Calculated properties

According to r²SCAN+rVV10, orthorhombic AlGaO3 in Pnma (constrained to the ScGaO3 lattice) (remark: doubtful) has a m_h* (harmonic average over directions) of 1.294 m0. At the r2SCAN level, Zn2HfSiO6 in R3 (at 4 GPa) (remark: doubtful) shows a m_h* (harmonic average over directions) of 2.938 m0. At the r²SCAN+D3(BJ) level, monoclinic Br4Ge in P2_1/c (external pressure of 1 GPa) (remark: doubtful) shows a m_h* (harmonic average over directions) of 1.926 m0. According to revPBE, orthorhombic Ba2BiO6Ta in Pmm2 (remark: doubtful) has a m_h* (harmonic average over directions) of 1.104 m0. According to PBE+D3, rhombohedral AgBrClNa in R3m has a m_h* (harmonic average over directions) of 1.141 m0. At the PBEsol level, In4GeO8 in C2/m (remark: doubtful) shows a m_h* (harmonic average over directions) of 4.687 m0. At the r2SCAN level, tetragonal ordered K0.6Na0.4Br in I4/mmm shows a m_h* (harmonic average over directions) of 1.470 m0. At the rSCAN level, hexagonal ordered Sn0.5Si0.5C in P-6m2 shows a m_h* (harmonic average over directions) of 0.619 m0. According to RPBE, BaMgF2Br2 in Cm (remark: doubtful) has a m_h* (harmonic average over directions) of 1.253 m0. According to PBE, cubic ordered In0.75Al0.25P in P-43m (+2.4% isotropic strain within the (001) plane) has a m_h* (harmonic average over directions) of 0.202 m0 and an average in-plane normal stress (+ tensile, − compressive) of 2.101 GPa. According to PBE+D3(BJ), rhombohedral ordered W0.5Mo0.5S2 in R3m (+1.5% strain applied along the [1-100] axis) has a m_h* (harmonic average over directions) of 0.631 m0, a strain energy per atom of 2.562 meV atom⁻¹ and a uniaxial stress (tension positive) of 3.274 GPa. At the r²SCAN+D4 level, rhombohedral CsO6S2 in R-3m shows a m_h* (harmonic average over directions) of 0.817 m0, a G_VRH of 94.03 GPa, a Young's modulus (Voigt–Reuss–Hill average) of 233.5 GPa, an elastic stiffness constant C11 of 292.7 GPa and an elastic stiffness constant C12 of 61.30 GPa. According to PBEsol, orthorhombic ordered GaP0.25As0.75 in Amm2 (-1.5% isotropic strain within the (001) plane) has a m_h* (harmonic average over directions) of 0.116 m0, a strain energy per atom of 3.880 meV atom⁻¹ and an average in-plane normal stress (+ tensile, − compressive) of -1.919 GPa. At the TPSS level, rhombohedral ordered GaP0.2As0.8 in R3m (+0.5% isotropic strain within the (0001) plane) shows a m_h* (harmonic average over directions) of 0.113 m0. At the GFN1-xTB (tight binding) level, ZrSi5C6 in P3m1 shows a m_h* (harmonic average over directions) of 1.228 m0, an elastic stiffness constant C11 of 348.6 GPa, an elastic stiffness constant C12 of 110.8 GPa, an elastic stiffness constant C13 of 80.73 GPa and an elastic stiffness constant C33 of 346.8 GPa. At the PBE level, monoclinic GeN4SiZn2 in Pc (-1.5% strain applied along the [001] axis) shows a m_h* (harmonic average over directions) of 1.091 m0, a strain energy per atom of 1.992 meV atom⁻¹ and a uniaxial stress (tension positive) of -3.696 GPa.